Simulation summary

| Compound | Space group | Case | Method | Remark | ²⁷Al isotropic hyperfine coupling constant [MHz] | b(²⁷Al) = (A_∥ − A_iso)/2 [MHz] |
|---|---|---|---|---|---|---|
| wurtzite aluminium nitride | P63mc, hexagonal | V(Al)–Sc(Al) center, charge 0, spin 3/2, about Cs symmetry, nucleus: Al with 4 N at 1.88 to 1.89 Å, 1.89 Å from the atom with the most spin, mean of 2 alike | PBEsol on HSE06 geometries | the isotropic part lacks core polarization | -6.42 | 0.43 |
| alpha-Al2O3 | R-3c | C on O's site next to C on O's site, charge +1, spin 1/2, about C1 symmetry, nucleus: Al with 5 O at 1.86 to 1.97 Å and 1 C at 2.04 Å, 2.78 Å from the atom with the most spin | DD-PBE0 on HSE06 geometries | the isotropic part lacks core polarization | 109 | 7.63 |